Calculated properties

H6AlO4Br (C2/c), S substituting for Br, 1 in 4
functional: r²SCAN
computed max. energy gap near E$_F$: 3.337 eV
computed HOMO-LUMO energy gap ΔE$_{HL}$: 1.243 eV

Nb$_6$Mo$_5$Al (C2/m, #12)
functional: vdW-DF-cx
DOS near E$_F$ (about ±0.4 eV): 0.660 states/eV per atom

TiAuAl(11$\bar{2}$0) (P$\bar{6}$m2, #187), film thickness 6.5 Å
functional: r²SCAN+SOC
electron work function: 4.56 eV

Cd$_4$S$_3$Te(11$\bar{2}$0) (R3m, #160), film thickness 10.6 Å
functional: BLYP+D3
EA: 3.71 eV